Calculated properties

gaseous PS⁺, singlet, cation of: phosphorus monosulfide
functional: ωB97X-D3(BJ)
zero-point vibrational energy: 0.058 eV
vibrational frequency (harmonic): 939 cm^-1

aqueous [RuF5(H2O)]²⁻ ion, octahedral structure, 2S + 1 = 2
functional: B3LYP-D4/C-PCM with no outer waters
largest harmonic wavenumber: 3794 cm^-1